Calculations on Ba2Pb [Pnma] with HSE06 hybrid DFT yield a calculated least direct gap of 0.37 eV. With r2SCAN meta-GGA, we obtain for BaMg2SnGe [I4mm] a formation energy of -0.56 eV/atom.